DFT results

rutile TaO₂ in P4₂/mnm, No. 136 by r²SCAN => variation of reflectance R with polarisation at 555 nm 79 points
Ta₃Ti₂Mg₄N₉ in C2/m, No. 12 by r²SCAN => variation of reflectance R with polarisation at 555 nm 11 points